Calculated properties

formula, space group, theory, volume per atom [Å3/atom]
Cs2BaSnO4, I-4, r2SCAN+rVV10, 23.8
BaHfP2, R-3m, r²SCAN, 24.6
Ca2CdN2, I4/mmm, r²SCAN, 17.1
Sc2ZrAg, Imm2, r²SCAN, 21.9